bare Mo(110) slab, bis(acetylacetonato)dioxomolybdenum adsorbed on a full inhibitor layer of bis(dimethylamino)dimethylsilane (bound by SiMe2(NMe2)2 → SiC6H17N2* + ½ H2; 2.0 per nm²), less one molecule per cell,, 1.54 nm² cell; r2SCAN+rVV10; shortest Mo(molecule)–Mo(surface) distance: 2.47 Å